Computed values

compound	case	theory	remark	Ga 2p XPS binding energy shift vs. the mean over Ga atoms in the defect-free film [eV]
amorphous InGaZnO4 of low density (5.53 g/cm³)	Ga atom (neighbours O at 1.80, 1.84 and 1.87 Å; H at 1.72 Å; nearest metal In at 3.15 Å; 1.72 Å from the defect) at an O vacancy holding one H (charge -1; as H on metal; the missing O was bonded to 2 In, 1 Ga and 1 Zn; nearest metals Zn at 1.9 Å, Ga at 2.0 Å, In at 2.6 Å, In at 2.8 Å and Ga at 3.2 Å)	r2SCAN ΔSCF	not checked against measurements; a learned potential made the glass; metals trap two of the electrons, and in HSE06 such forms are almost never as stable as charge +1; without the cell's charged background, about 0.2 eV higher per unit of positive charge	0.26